| Compound | Space group | Case | Functional | Remark | Result |
|---|---|---|---|---|---|
| Zn₂SnMgO₄ | P4̄2m, #111 | +1.6% uniaxial strain along [001], other dimensions held | HSE06@PBE | doubtful: the step to a band edge, which was taken from another method's bands, may not hold here | calculated band gap Eg 1.48 eV |
| ZrMnO₃ | R3̄, #148 | - | DFT-PBEsol | - | cell parameter a 5.394 Å; cell parameter along the c axis 14.24 Å; volumetric mass density 5.391 g/cm3; average distance from each atom to its closest neighbor 2.053 Å |
| Co₃FeSi₂O₈ | Imma, #74 | - | DFT-r2SCAN | - | largest atomic spin magnetic moment 3.670 μB |
| WTaS₂Se₂ | P6̄m2, #187 | - | PBE+D3(BJ) | - | C33 69.89 GPa; C44 15.88 GPa |